Simulation summary

Crystal & Symmetry & System & Theory & Remark & Result \\
\hline
BaIn$_{4}$ & - & (100)-oriented film, ca. 7 Å thick, outermost indium exchanged for magnesium & PBEsol & doubtful & D(E) averaged from about 0.2 eV below to about 0.2 eV above E$_{F}$ 0.789 states/eV per atom \\
Te & Pm-3m & (001) surface, 9.6 Å film & LDA & doubtful & D(E) averaged from about 0.2 eV below to about 0.2 eV above E$_{F}$ 0.681 states/eV per atom \\
MnCoSi & #62 & (010) surface, 7.1 Å thick film & LDA & - & D(E) averaged from about 0.2 eV below to about 0.2 eV above E$_{F}$ 0.815 states/eV per atom; spin polarization near the Fermi level -24.48 %; maximum spin magnetic moment on a single atom 2.919 Bohr magnetons \\
CuO & P42/mmc & (101) surface, 10.2 Å film & PBEsol & - & D(E) averaged from about 0.2 eV below to about 0.2 eV above E$_{F}$ 0.619 states/eV per atom \\
Co$_{6}$MoSi$_{6}$ & #191 & (10-11) surface, 7.3 Å thick film & PBE & - & D(E) averaged from about 0.2 eV below to about 0.2 eV above E$_{F}$ 0.804 states/eV per atom \\
YBr & P-3m1 & - & vdW-DF & - & D(E) averaged from about 0.2 eV below to about 0.2 eV above E$_{F}$ 1.431 states/eV per atom; mean carrier speed at the Fermi energy 1.917 10⁵ m/s \\
Fe & - & (0001)-oriented film, ca. 10 Å thick, outermost iron exchanged for cobalt & PBEsol & doubtful & D(E) averaged from about 0.2 eV below to about 0.2 eV above E$_{F}$ 1.065 states/eV per atom; spin polarization near the Fermi level -0.43 %; maximum spin magnetic moment on a single atom 1.514 Bohr magnetons \\
osbornite (TiN) & - & (110) surface, 6.0 Å thick film & PBEsol & - & D(E) averaged from about 0.2 eV below to about 0.2 eV above E$_{F}$ 0.521 states/eV per atom \\
CuPt-type Ga$_{2}$AsSb & - & - & LDA & doubtful & D(E) averaged from about 0.2 eV below to about 0.2 eV above E$_{F}$ 0.028 states/eV per atom \\
Ag$_{2}$CuSn & #31 & - & r2SCAN & - & D(E) averaged from about 0.2 eV below to about 0.2 eV above E$_{F}$ 0.260 states/eV per atom \\
In$_{2}$BiTe$_{3}$ & - & (10-10)-oriented film, ≈8-Å-thick layer, film plane {211} in the underlying cubic frame & PW91 & doubtful & D(E) averaged from about 0.2 eV below to about 0.2 eV above E$_{F}$ 0.473 states/eV per atom \\
Ti$_{2}$SiGe$_{3}$ & #5 & (100) surface, 4.3 Å thick film & r2SCAN & - & D(E) averaged from about 0.2 eV below to about 0.2 eV above E$_{F}$ 0.713 states/eV per atom \\